Computed values

* thallium vanadium sulfide (Tl₃VS₄) (#217): HSE theoretical band-gap energy 2.73 eV [expt.: band gap 1.8 eV]
* fergusonite neodymium niobate: GW (G₀W₀@r2SCAN) (remark: 4f levels left out) theoretical band-gap energy 5.84 eV
* BaOs2P2 (I4/mmm): GGA-PBE theoretical band-gap energy 0.00 eV
* Tl₄BaSnTe₄ (#166): r2SCAN+rVV10 theoretical band-gap energy 0.83 eV
* Li2Mg(CO3)2 (R-3): PBE0 theoretical band-gap energy 7.43 eV
* KNaSO4 (P3m1): HSE theoretical band-gap energy 7.12 eV
* iridium trifluoride (IrF₃) (#167): HSE theoretical band-gap energy 3.30 eV
* bismuth zinc titanate (Bi₂ZnTiO₆) (#6): HSE theoretical band-gap energy 3.12 eV
* AgSc₂AsTe₂ (#164): HSE theoretical band-gap energy 0.00 eV
* Na₂PtH₄ (#139): r2SCANh theoretical band-gap energy 3.21 eV
* Pb₂MgF₆ (#139): DD-r2SCANH with spin-orbit coupling theoretical band-gap energy 7.35 eV
* Cs₃Fe₃O₄F₄ (#81): r2SCAN+rVV10 theoretical band-gap energy 2.35 eV
* Cu₂Ni₂MnF₁₀ (#136): HSE theoretical band-gap energy 2.58 eV
* CsCd(NO2)3 (R3): HSE theoretical band-gap energy 4.31 eV
* Ruddlesden-Popper K₃Mn₂F₇: HSE theoretical band-gap energy 4.95 eV
* SnReCl₈ (#3): r2SCAN+rVV10 theoretical band-gap energy 1.30 eV